At the GGA-PBEsol level, an ordered alloy with arsenic at a site fraction x = 1/16 on the germanium sublattice of germanium (space group Fd-3m, cubic) (charge-neutral Ge15As cell with F-43m symmetry, under [111] uniaxial tensile stress, remaining stresses zero) (remark: not checked against measurements; earlier instabilities weren't tested) shows an ideal tensile strength (first maximum of the true stress) of 12.0 GPa, a critical engineering strain εc at peak tensile stress of 18.6 % and a relative change in theoretical tensile strength σth vs. the pure host of -11.4 %.